DFT results

Crystal  Case  Method  Remark  CTL (+1/-1) referenced to the VBM of single-layer MoS<sub>2</sub> [eV]
interstitial H near the interface of amorphous SiO2 on monolayer MoS2  7.7 Å into the amorphous SiO2 from interface 2, bonded to 1 O at charge +1, bonded to 1 Si at charge -1  r2SCAN+rVV10  one site in one model; the same calculation in HSE06 missed its lab check  1.72